DFT results

Crystal, Symmetry, System, Method, Remark, Result, experimental value
tetragonal CuScY, "I4mm, #107", -, GGA-PBEsol, doubtful, ρph(300 K) in the ab plane 93.17 μΩ·cm; phonon-induced electrical resistivity in the c direction at 300 K 385.7 μΩ·cm; electron-phonon coupling constant λ 0.868; electronic mean free path ℓ at 300 K 1.340 nm, -
hexagonal Ni₃Mo, "P6₃/mmc, #194", -, r²SCAN, -, ρph(300 K) in the ab plane 24.63 μΩ·cm; phonon-induced electrical resistivity in the c direction at 300 K 100.2 μΩ·cm; electron-phonon coupling constant λ 0.494; electronic mean free path ℓ at 300 K 4.228 nm, -
tetragonal Ba₂Al₄Si₃Sn, "P4̄m2, #115", -, r²SCAN, -, ρph(300 K) in the ab plane 16.53 μΩ·cm; phonon-induced electrical resistivity in the c direction at 300 K 253.1 μΩ·cm; electron-phonon coupling constant λ 0.582; electronic mean free path ℓ at 300 K 6.537 nm, -
trigonal dizirconium carbide, "P3̄m1, #164", on the lattice of Ta2C, GGA-PBEsol, -, ρph(300 K) in the ab plane 20.73 μΩ·cm; phonon-induced electrical resistivity in the c direction at 300 K 22.82 μΩ·cm; electron-phonon coupling constant λ 0.443; electronic mean free path ℓ at 300 K 4.694 nm, -
tetragonal Zn₄WTi, "P4/mmm, #123", -, GGA-PBEsol, doubtful, ρph(300 K) in the ab plane 13.09 μΩ·cm, -
ScTiRu, P-62m, -, r²SCAN, doubtful, ρph(300 K) in the ab plane 279.1 μΩ·cm; phonon-induced electrical resistivity in the c direction at 300 K 210.6 μΩ·cm; electron-phonon coupling constant λ 1.277; electronic mean free path ℓ at 300 K 0.745 nm, -
tetragonal Al₄InAuY, "P4/mmm, #123", on the lattice of YRhInAl4, GGA-PBEsol, -, ρph(300 K) in the ab plane 17.66 μΩ·cm; phonon-induced electrical resistivity in the c direction at 300 K 31.82 μΩ·cm; electron-phonon coupling constant λ 0.432; electronic mean free path ℓ at 300 K 8.790 nm, -
Li5Cd4, P-3m1, on the lattice of Li5In4, r²SCAN, -, ρph(300 K) in the ab plane 12.26 μΩ·cm; phonon-induced electrical resistivity in the c direction at 300 K 19.11 μΩ·cm; electron-phonon coupling constant λ 0.497; electronic mean free path ℓ at 300 K 8.884 nm, -
hexagonal AlHf₄C₂As, "P6̄m2, #187", on the lattice of Hf4SnC2As, GGA-PBEsol, -, ρph(300 K) in the ab plane 21.30 μΩ·cm; phonon-induced electrical resistivity in the c direction at 300 K 63.15 μΩ·cm; electron-phonon coupling constant λ 0.400; electronic mean free path ℓ at 300 K 5.802 nm, -
tetragonal Ga₆CuLa, "P4/mmm, #123", on the lattice of LaAgGa6, r²SCAN, -, ρph(300 K) in the ab plane 18.52 μΩ·cm; phonon-induced electrical resistivity in the c direction at 300 K 36.80 μΩ·cm; electron-phonon coupling constant λ 0.422; electronic mean free path ℓ at 300 K 9.811 nm, -
tetragonal Rh₃Ir, "P4/mmm, #123", -, GGA-PBEsol, -, ρph(300 K) in the ab plane 5.236 μΩ·cm; phonon-induced electrical resistivity in the c direction at 300 K 5.557 μΩ·cm; electron-phonon coupling constant λ 0.363; electronic mean free path ℓ at 300 K 7.921 nm, -
rhombohedral Al₄Ir₂Rh, "R3̄m, #166", on the lattice of RhCo2Al4, GGA-PBEsol, -, ρph(300 K) in the ab plane 8.241 μΩ·cm; phonon-induced electrical resistivity in the c direction at 300 K 18.29 μΩ·cm; electron-phonon coupling constant λ 0.357; electronic mean free path ℓ at 300 K 12.38 nm, -
CdZr, P4/nmm, -, r²SCAN, -, ρph(300 K) in the ab plane 27.02 μΩ·cm; phonon-induced electrical resistivity in the c direction at 300 K 41.14 μΩ·cm; electron-phonon coupling constant λ 0.678; electronic mean free path ℓ at 300 K 6.565 nm, -
hexagonal Ag₃Ru₃MoTa, "P6̄m2, #187", on the lattice of TaMoRu3Pt3, GGA-PBEsol, -, ρph(300 K) in the ab plane 69.92 μΩ·cm; phonon-induced electrical resistivity in the c direction at 300 K 71.12 μΩ·cm; electron-phonon coupling constant λ 0.970; electronic mean free path ℓ at 300 K 2.522 nm, -
hexagonal AlTi₂N, "P6₃/mmc, #194", -, GGA-PBEsol, -, ρph(300 K) in the ab plane 16.43 μΩ·cm; phonon-induced electrical resistivity in the c direction at 300 K 22.31 μΩ·cm; electron-phonon coupling constant λ 0.268; electronic mean free path ℓ at 300 K 8.576 nm, "resistivity 25 μΩ cm (300 K, residual resistivity ratio 8.6), resistivity 25 μΩ cm (MAX phase, 300 K, residual resistivity ratio 8.5)"
Cu3Ag, P-6m2, -, r²SCAN, -, ρph(300 K) in the ab plane 2.979 μΩ·cm; phonon-induced electrical resistivity in the c direction at 300 K 3.052 μΩ·cm; electron-phonon coupling constant λ 0.200; electronic mean free path ℓ at 300 K 26.31 nm, -
hexagonal AlTi₄O₂S, "P6̄m2, #187", -, r²SCAN, -, ρph(300 K) in the ab plane 113.9 μΩ·cm; phonon-induced electrical resistivity in the c direction at 300 K 123.3 μΩ·cm; electron-phonon coupling constant λ 0.749; electronic mean free path ℓ at 300 K 1.934 nm, -
rhombohedral Mo₂HfTi₂, "R3̄m, #166", on the lattice of Ti2TaMo2, GGA-PBEsol, -, ρph(300 K) in the ab plane 59.42 μΩ·cm; phonon-induced electrical resistivity in the c direction at 300 K 30.28 μΩ·cm; electron-phonon coupling constant λ 0.858; electronic mean free path ℓ at 300 K 2.146 nm, -
tetragonal MgRuY₂, "P4/mmm, #123", -, r²SCAN, -, ρph(300 K) in the ab plane 26.70 μΩ·cm; phonon-induced electrical resistivity in the c direction at 300 K 14.18 μΩ·cm; electron-phonon coupling constant λ 0.237; electronic mean free path ℓ at 300 K 9.636 nm, -
rhombohedral NiBa₂Ge, "R3m, #160", -, r²SCAN, -, ρph(300 K) in the ab plane 44.80 μΩ·cm; phonon-induced electrical resistivity in the c direction at 300 K 111.0 μΩ·cm; electron-phonon coupling constant λ 0.211, -
trigonal V₂Ta₂CN₃, "P3m1, #156", -, r²SCAN, -, ρph(300 K) in the ab plane 22.66 μΩ·cm; phonon-induced electrical resistivity in the c direction at 300 K 270.1 μΩ·cm; electron-phonon coupling constant λ 0.332; electronic mean free path ℓ at 300 K 5.413 nm, -
tetragonal Pt₂ZrCa, "P4/mmm, #123", -, r²SCAN, -, ρph(300 K) in the ab plane 16.59 μΩ·cm; phonon-induced electrical resistivity in the c direction at 300 K 24.73 μΩ·cm; electron-phonon coupling constant λ 0.417; electronic mean free path ℓ at 300 K 7.182 nm, -
La2Rh3Al, R-3m, -, r²SCAN, -, ρph(300 K) in the ab plane 28.53 μΩ·cm; phonon-induced electrical resistivity in the c direction at 300 K 22.96 μΩ·cm; electron-phonon coupling constant λ 0.320; electronic mean free path ℓ at 300 K 8.079 nm, -
tetragonal SnBa₄P, "P4/mmm, #123", -, r²SCAN, doubtful, ρph(300 K) in the ab plane 100.2 μΩ·cm; phonon-induced electrical resistivity in the c direction at 300 K 82.78 μΩ·cm; electron-phonon coupling constant λ 0.238; electronic mean free path ℓ at 300 K 5.082 nm, -
tetragonal InRuSc₂, "P4/mmm, #123", -, GGA-PBEsol, -, ρph(300 K) in the ab plane 17.40 μΩ·cm; phonon-induced electrical resistivity in the c direction at 300 K 10.24 μΩ·cm; electron-phonon coupling constant λ 0.216; electronic mean free path ℓ at 300 K 12.57 nm, -
SrAuSn, P4/nmm, on the lattice of SrRhSn, GGA-PBEsol, -, ρph(300 K) in the ab plane 76.83 μΩ·cm; phonon-induced electrical resistivity in the c direction at 300 K 158.3 μΩ·cm; electron-phonon coupling constant λ 0.902; electronic mean free path ℓ at 300 K 2.563 nm, -
LaGa2Ge2, P-3m1, -, r²SCAN, -, ρph(300 K) in the ab plane 32.61 μΩ·cm; phonon-induced electrical resistivity in the c direction at 300 K 138.9 μΩ·cm; electron-phonon coupling constant λ 0.597; electronic mean free path ℓ at 300 K 4.973 nm, -
trigonal ScYCTe, "P3̄m1, #164", -, r²SCAN, doubtful, ρph(300 K) in the ab plane 51.52 μΩ·cm; phonon-induced electrical resistivity in the c direction at 300 K 326.1 μΩ·cm; electron-phonon coupling constant λ 0.214; electronic mean free path ℓ at 300 K 9.085 nm, -
tetragonal LiPt₂Y, "I4/mmm, #139", on the lattice of YPt2Cu, GGA-PBEsol, -, ρph(300 K) in the ab plane 17.56 μΩ·cm; phonon-induced electrical resistivity in the c direction at 300 K 20.02 μΩ·cm; electron-phonon coupling constant λ 0.407; electronic mean free path ℓ at 300 K 6.762 nm, -
GeTi2SiSb2, P-4m2, -, r²SCAN, -, ρph(300 K) in the ab plane 18.84 μΩ·cm; phonon-induced electrical resistivity in the c direction at 300 K 64.28 μΩ·cm; electron-phonon coupling constant λ 0.338; electronic mean free path ℓ at 300 K 7.401 nm, -
TiCuAl, P63/mmc, -, r²SCAN, doubtful, ρph(300 K) in the ab plane 113.4 μΩ·cm; phonon-induced electrical resistivity in the c direction at 300 K 33.40 μΩ·cm; electron-phonon coupling constant λ 0.787; electronic mean free path ℓ at 300 K 1.796 nm, -
AlZr₂C MAX phase, -, -, r²SCAN, -, ρph(300 K) in the ab plane 16.84 μΩ·cm; phonon-induced electrical resistivity in the c direction at 300 K 76.84 μΩ·cm; electron-phonon coupling constant λ 0.296; electronic mean free path ℓ at 300 K 8.692 nm, -